Calculated properties

crystal & space group & method & remark & enthalpy of mixing ΔH$_{mix}$ with respect to pure Fd-3m germanium and Fd-3m silicon [meV per atom] \\
\hline
SiGe$_7$ & No. 215 & DFT-PBE & - & 9.302 \\
Si$_3$Ge$_5$ & No. 215 & DFT-PBEsol & doubtful & 12.77 \\
Si$_3$Ge & No. 115 & DFT-PBEsol & doubtful & 8.378 \\
Si$_5$Ge$_3$ & No. 215 & WC & doubtful: it includes the strain energy of another functional's geometry & 14.47 \\